RPBE gives Ruddlesden-Popper SnBa2O4 a frequency of the lowest Γ-point optical mode (negative values denote imaginary frequencies) of 79.32 cm-1. PBEsol predicts that YAlN2 (space group I41/amd) has a frequency of the lowest Γ-point optical mode (negative values denote imaginary frequencies) of -288.6 cm-1. PBE gives half-Heusler CoTiSb ((111) biaxial strain, ε = +1.2%) a frequency of the lowest Γ-point optical mode (negative values denote imaginary frequencies) of 220.7 cm-1, an ε∞ (isotropic average) of 20.64 and a static refractive index n(0) averaged over directions of 4.543. PBEsol gives trigonal GeSi2 (space group P3m1) a frequency of the lowest Γ-point optical mode (negative values denote imaginary frequencies) of 70.85 cm-1. SevenNet-0 (machine-learned potential) predicts that MgTi2S2Se2 (space group C2/m) has a frequency of the lowest Γ-point optical mode (negative values denote imaginary frequencies) of 69.45 cm-1. PBEsol predicts that tetragonal GaLaSrO4 (space group I4mm) ((100) biaxial strain, ε = -1%) has a frequency of the lowest Γ-point optical mode (negative values denote imaginary frequencies) of 94.64 cm-1 and an ε∞ (isotropic average) of 4.484. In experiments on unstrained GaLaSrO4 (tetragonal, I4/mmm), the electronic permittivity is 4.02 (along c, infrared reflectance). TPSS predicts that tetragonal GeO2 has a frequency of the lowest Γ-point optical mode (negative values denote imaginary frequencies) of 140.9 cm-1. GFN1-xTB (tight binding) predicts that SnSi3CGe3 (space group Pmm2) has a frequency of the lowest Γ-point optical mode (negative values denote imaginary frequencies) of 49.08 cm-1. SevenNet-0 (machine-learned potential) predicts that rutile SnO2 has a frequency of the lowest Γ-point optical mode (negative values denote imaginary frequencies) of 109.8 cm-1. r2SCAN predicts that In2GaAl2P5 (space group R3m) has a frequency of the lowest Γ-point optical mode (negative values denote imaginary frequencies) of 45.05 cm-1, an ε∞ (isotropic average) of 8.584 and a static refractive index n(0) averaged over directions of 2.930. SevenNet-l3i5 (machine-learned potential) gives Al4PAs3 (space group Cm) (on the lattice of Ga4PAs3) a frequency of the lowest Γ-point optical mode (negative values denote imaginary frequencies) of 82.00 cm-1. PET-OMat-S (machine-learned potential) gives cubic AgMo3 (space group Pm-3n) a frequency of the lowest Γ-point optical mode (negative values denote imaginary frequencies) of 76.77 cm-1.